InGaZnO4 (amorphous, low density, 5.24 g/cm³), Zn atom (bonded to 4 O; 2.70 Å from the defect) (the lower in coupling of 2 such) at interstitial H (charge +1; as a hydroxyl; nearest metals Zn at 2.7 Å, Zn at 2.7 Å, Zn at 2.7 Å, Zn at 3.5 Å and In at 3.8 Å) | LAK on r²SCAN geometries (remark: such values missed their lab check; a learned potential made the glass) | ⁶⁷Zn NQCC (C_Q) -23.5 MHz
hydroxylated (101) face of α-cristobalite SiO2 with 4.9 OH nm⁻² present as single silanols, band of the Si-O stretch of OH bonded to Si (mixed with the bend of OH bonded to Si; motion of the slab's own bonds; 5 modes per cell) at the reacting site before the step O-H* + HfCl4 → O-HfCl3* + HCl, 1.6 nm² per periodic cell | r²SCAN+rVV10 (remark: not checked against measurements) | surface-normal component of the infrared intensity per cell 540 km/mol